Calculated properties

r2SCAN+rVV10 run on BePtSe₃ (P6₃/mmc) finished: enthalpy of formation = -0.55 eV/atom
r2SCAN+rVV10 run on Pd₅Te₃ (R3) finished: D_calc = 9.14 g cm⁻³, decomposition energy ΔE_d (compound minus competing phases) = 50 meV/atom, cohesive energy = 4.04 eV/atom, total DOS at the Fermi energy = 0.40 per eV per atom
r2SCAN+rVV10 run on NH4CrCl3 (Cc) finished: decomposition energy ΔE_d (compound minus competing phases) = -2 meV/atom
r2SCAN run on Ag₂HfO₃ (R3c) finished: calculated VBM–CBM gap = 1.65 eV
r2SCAN+rVV10 run on SnReCl₆ (P3̄) finished: enthalpy of formation = -1.03 eV/atom
r2SCAN run on Ti₅Os₇Sb₃ (R3m) finished: B_0 = 229 GPa
r2SCAN run on GeRuO4 (Cmmm) finished: V/N = 10.0 Å^3/atom
r2SCAN+U run on LaNiInRuO6 (P21/c) finished: maximum on-site magnetic moment = 1.68 μ_B, J_s = 0.00 T, lowest energy among non-FM spin configurations, referenced to FM = -29 meV per magnetic atom
r2SCAN run on Ga4O3 (Pnnm) finished: V/N = 14.5 Å^3/atom
r2SCAN+rVV10 run on Si3PCl (Pmn21) finished: V/N = 22.0 Å^3/atom
r2SCAN run on Ni3Pd5Cu4 (P4/mmm) finished: B_0 = 182 GPa
r2SCAN+rVV10 run on Sc₇Zr₂S₁₁ (P1̄) finished: average voltage vs. Li down to 0.05 V = 0.29 V, specific capacity for lithium down to 0.05 V = 694 mAh/g, relative volume change upon reaction with lithium down to 0.05 V = 90 %